First-principles data

| crystal | space group | theory | efficiency of a flat lens's zone at 633 nm [%] |
|---|---|---|---|
| orthorhombic Mg2 O1 Se1 | Pmmn | Meep, on r²SCAN with the gap of HSE06 | 41 |
| baddeleyite-type titanium(IV) oxide | - | Meep, on r²SCAN with the gap of HSE06 | 61 |